First-principles data

monoclinic ZrO2 [P21/c], Cl on O's site next to a vacancy of O by r2SCAN -> E_bind (Cl_O[+] + Va_O[2+] -> (Cl_O-Va_O)[3+], isolated defects minus complex) 0.44 eV, E_bind (Cl_O[+] + Va_O[+] -> (Cl_O-Va_O)[2+], isolated defects minus complex) 0.29 eV, E_bind (Cl_O[+] + Va_O[0] -> (Cl_O-Va_O)[+], isolated defects minus complex) 0.25 eV, E_bind (Cl_O[0] + Va_O[0] -> (Cl_O-Va_O)[0], isolated defects minus complex) 0.37 eV, E_bind (Cl_O[0] + Va_O[-] -> (Cl_O-Va_O)[-], isolated defects minus complex) 0.33 eV, E_bind (Cl_O[-] + Va_O[-] -> (Cl_O-Va_O)[2-], isolated defects minus complex) 0.24 eV
zinc-blende cadmium telluride, Cd-site Ag complexed with Cd-site Ga (AgCd–GaCd) by HSE06 -> E_bind (p-type limit, E_F = E_v, isolated defects minus complex) 0.17 eV, E_bind (E_F = E_v + E_g/2, isolated defects minus complex) 0.33 eV, E_bind (n-type limit, E_F = E_c, isolated defects minus complex) 0.33 eV, E_bind (neutral defects, isolated defects minus complex) 1.69 eV
tetragonal rutile tin dioxide, Sn-site Ga complexed with Sn-site Nb (GaSn–NbSn) by HSE06 -> E_bind (Ga_Sn[0] + Nb_Sn[+] -> (Ga_Sn-Nb_Sn)[+], isolated defects minus complex) 0.23 eV, E_bind (Ga_Sn[-] + Nb_Sn[+] -> (Ga_Sn-Nb_Sn)[0], isolated defects minus complex) 0.57 eV
monoclinic hafnium oxide, Hf-site Sc complexed with the Li interstitial (Sc_Hf–Li_i) by r2SCAN (remark: some electrons of Sc_Hf–Li_i(-1) may be the host's own) -> E_bind (Sc_Hf[-] + Li_i[0] -> (Sc_Hf-Li_i)[-], isolated defects minus complex) 0.24 eV
beta-Si3N4 [P63/m], Al on Si's site next to C on Si's site by HSE06 -> E_bind (Al_Si[0] + C_Si[0] -> (Al_Si-C_Si)[0], isolated defects minus complex) 0.93 eV, E_bind (Al_Si[-] + C_Si[0] -> (Al_Si-C_Si)[-], isolated defects minus complex) 0.17 eV, E_bind (Al_Si[-] + C_Si[-] -> (Al_Si-C_Si)[2-], isolated defects minus complex) -0.12 eV, E_bind (Al_Si[-] + C_Si[2-] -> (Al_Si-C_Si)[3-], isolated defects minus complex) -0.60 eV
InGaZnO4 (IGZO) [P2/m], O-site N complexed with In-site Sn (NO–SnIn), long-range-ordered alloy by r2SCAN -> E_bind (N_O[0] + Sn_In[+] -> (N_O-Sn_In)[+], isolated defects minus complex) -0.54 eV, E_bind (N_O[-] + Sn_In[+] -> (N_O-Sn_In)[0], isolated defects minus complex) 0.52 eV
α-quartz silica, O-site C complexed with the Na interstitial (C_O–Na_i) by HSE06 -> E_bind (E_F = E_v + E_g/2, isolated defects minus complex) 0.33 eV, E_bind (neutral defects, isolated defects minus complex) 3.83 eV
zinc-blende indium phosphide, P-site N complexed with a vacant In site (NP–VIn) by HSE06 (remark: N_P–v_In can rearrange into a lower defect; v_In can rearrange into a lower defect) -> E_bind (n-type limit, E_F = E_c, isolated defects minus complex) 0.28 eV
wurtzite ZnO [P63mc], Si on Zn's site next to interstitial H by r2SCAN -> E_bind (Si_Zn[2+] + H_i[+] -> (Si_Zn-H_i)[3+], isolated defects minus complex) -0.87 eV
zircon-type hafnium silicate, O-site F complexed with a vacant O site (FO–VO) by PBE0 (remark: the host may rearrange around F_O(-1)) -> E_bind (F_O[-] + Va_O[0] -> (F_O-Va_O)[-], isolated defects minus complex) 0.19 eV, E_bind (F_O[-] + Va_O[-] -> (F_O-Va_O)[2-], isolated defects minus complex) 0.38 eV, E_bind (F_O[-] + Va_O[2-] -> (F_O-Va_O)[3-], isolated defects minus complex) -0.08 eV
beta-Ga2O3 [C2/m], Ca on Ga's site next to Si on Ga's site by HSE06 -> E_bind (Fermi level at the host's own trapped hole's level, isolated defects minus complex) 0.14 eV, E_bind (E_F = E_v + E_g/2, isolated defects minus complex) 0.62 eV, E_bind (n-type limit, E_F = E_c, isolated defects minus complex) 0.62 eV, E_bind (neutral defects, isolated defects minus complex) 4.04 eV
anatase titanium dioxide [I41/amd], Ti-site Mg complexed with O-site N (MgTi–NO) by HSE06 -> E_bind (n-type limit, E_F = E_c, isolated defects minus complex) -0.53 eV, E_bind (neutral defects, isolated defects minus complex) 2.88 eV
zinc-blende ZnS [F-43m], S-site Cl complexed with the H interstitial (Cl_S–H_i) by HSE06 (remark: Cl_S–H_i(+2) is lower with its parts further apart) -> E_bind (p-type limit, E_F = E_v, isolated defects minus complex) -0.45 eV
bixbyite indium oxide [Ia-3], In-site Si complexed with the F interstitial (Si_In–F_i) by PBE0 (remark: the host may rearrange around Si_In–F_i(+1); Si_In–F_i can rearrange into a lower defect; F_i can rearrange into a lower defect) -> E_bind (Si_In[+] + F_i[0] -> (Si_In-F_i)[+], isolated defects minus complex) 1.05 eV
diamond (carbon), substitutional O complexed with a single vacancy (OC–VC) by HSE06 -> E_bind (O_C[+] + Va_C[+] -> (O_C-Va_C)[2+], isolated defects minus complex) 4.50 eV, E_bind (O_C[+] + Va_C[0] -> (O_C-Va_C)[+], isolated defects minus complex) 4.94 eV, E_bind (O_C[0] + Va_C[0] -> (O_C-Va_C)[0], isolated defects minus complex) 5.27 eV, E_bind (O_C[0] + Va_C[-] -> (O_C-Va_C)[-], isolated defects minus complex) 4.57 eV, E_bind (O_C[-] + Va_C[-] -> (O_C-Va_C)[2-], isolated defects minus complex) 3.80 eV
α-quartz germanium dioxide [P3121], O-site N complexed with Ge-site Si (NO–SiGe) by HSE06 (remark: the host may rearrange around N_O–Si_Ge(+2); the host may rearrange around N_O(+2)) -> E_bind (N_O[2+] + Si_Ge[0] -> (N_O-Si_Ge)[2+], isolated defects minus complex) -0.18 eV